According to WC+SOC, TaP (#187) has a density of states within about 0.2 eV of the Fermi energy of 0.150 states/eV per atom.
According to DFT-PBE, In3AlN3As (R3m) (remark: doubtful) has a density of states within about 0.2 eV of the Fermi energy of 0.073 states/eV per atom.
At the DFT-r2SCAN level, ordered Sn0.5Si1.5GeC (#156) shows a density of states within about 0.2 eV of the Fermi energy of 0.200 states/eV per atom.
At the PBE+D3(BJ) level, WPI (#187) shows a density of states within about 0.2 eV of the Fermi energy of 0.554 states/eV per atom.